Task: estimate the DFT (r2SCAN) result for Mg2Fe3Ge4 in Fmmm.
Answer: states at the Fermi level per eV per atom of its element (Fe 3d) 0.69, states at the Fermi level per eV per atom of its element (Ge 4s) 0.083 and states at the Fermi level per eV per atom of its element (Ge 4p) 0.29

Q: What does DFT (r2SCAN) give for YCrPaO6 in P312, trigonal?
A: The mean electron mass is 3.10 m_e.

Task: estimate the DFT (r2SCAN) result for La3Cu2In7 in Cmmm, orthorhombic.
Answer: elastic constant (C44) 34.7 GPa, elastic constant (C55) 42.7 GPa and elastic constant (C66) 34.4 GPa

Q: What does DFT (r2SCAN) give for BaSr2Ca6 in P4_2/mnm, tetragonal?
A: The volume is 48.4 Å³/atom.

Task: estimate the r2SCAN+U result for SrCaCrF7 in Pnma.
Answer: volume 14.3 Å³/atom

Task: estimate the DFT (r2SCAN) result for Ba3LaMg4 in P4/mmm, tetragonal.
Answer: volume 39.1 Å³/atom

Task: estimate the DFT (r2SCAN) result for Ni2AgIn2 in P4/mbm, tetragonal.
Answer: mean Bader basin volume (Ni) 13.7 Å³, mean Bader basin volume (Ag) 18.6 Å³ and mean Bader basin volume (In) 16.9 Å³

Task: estimate the hybrid DFT (HSE06) result for Ti2Rh9Cu in P4/mmm, tetragonal.
Answer: computed band gap 0.00 eV

Q: What does DFT (r2SCAN) give for Y4Rh7Sn6 in Im-3m, cubic?
A: The computed band gap is 0.00 eV.

Q: What does r2SCAN+rVV10 give for C6H10N4 in P2_1/c, monoclinic?
A: The computed band gap is 2.83 eV.

Task: estimate the hybrid DFT (HSE06) result for TlBaAsS4 in P2_1/m, monoclinic.
Answer: computed band gap 2.54 eV

Q: What does DFT (r2SCAN) give for AgMgCr2O8 in C2/m, monoclinic?
A: The volume is 13.0 Å³/atom.

Q: What does r2SCAN+rVV10 give for C15H16N4O2 in Cc?
A: The electron density of states mass is 8.7 m_e, the effective density of conduction states at 300 K is 6.4e+20 per cm³, the distance to the next conduction band is 0.00 eV, the hole mass is 25 m_e, the hole density of states mass is 16 m_e and the effective density of valence states at 300 K is 1.7e+21 per cm³.

Q: What does DFT (r2SCAN) give for YNiSb in P6_3mc, hexagonal?
A: The electrons per atom (filled shells, Sb 5p) is 3.8 and the band centre from the Fermi level (filled shells, Sb 5p) is -3.86 eV.

Q: What does DFT (r2SCAN) give for YMnGe3 in P6_3/mmc, hexagonal?
A: The field gradient Vzz (Ge) is -1.27 ×10²¹ V/m², the field gradient's asymmetry (Ge) is 0.55, the quadrupole coupling size (Ge) is 6.00 MHz and the highest NQR line (Ge) is 0.974 MHz.

Q: What does DFT (r2SCAN) give for Y4AlN3 in P63/mmc?
A: The elastic constant (C11) is 237 GPa, the elastic constant (C12) is 69.0 GPa, the elastic constant (C13) is 58.8 GPa, the elastic constant (C33) is 231 GPa and the elastic constant (C44) is 78.4 GPa.